1. pristine α-Al2O3(1-102), surface Al atom (bonded to 5 O; 0.4 Å below the surface's top heavy atom; one of 10 alike): r2SCAN on r2SCAN+rVV10 geometries Al Bader charge (ground state) 2.49 e, final-state Bader charge of Al, including the core-hole charge 2.90 e